Computed values

hybrid DFT (HSE06) run on W2Re3O2N8H5 [P1] finished: theoretical minimum direct band gap = 1.51 eV
DFT (r2SCAN) run on Ti5Hg4 [P4/nmm] finished: V/N = 18.7 Å^3/atom
DFT (r2SCAN) run on Ca4NiSn8P8 [R-3m] finished: net magnetization = 0.00 μB/atom
DFT (r2SCAN) run on V17Si40 [P1] finished: density = 4.46 g/cm^3, energy above the lowest-energy combination of other phases = 78 meV per atom, E_coh per atom = 5.01 eV atom⁻¹, density of states at the Fermi energy = 0.51 per eV per atom